Simulation summary

Ni$_{2}$GeSi (P2$_{1}$/m), (001) in-plane biaxial strain of +2%
functional: r2SCAN meta-GGA
cell volume per atom: 12.9 Å³ per atom

AgSbSe (Pnma), [001] axis strained uniaxially by -0.8%
functional: DFT (PBEsol)
cell volume per atom: 28.5 Å³ per atom

Au3CuInBi (P3m1)
functional: PET-OMat-S (machine-learned potential)
remark: doubtful: it relaxed to a cell whose proportions differ from the given one's by over 8%
cell volume per atom: 21.5 Å³ per atom

WTa$_{2}$N$_{3}$ (P3), (0001) in-plane biaxial strain of -3%
functional: r2SCAN meta-GGA
cell volume per atom: 10.8 Å³ per atom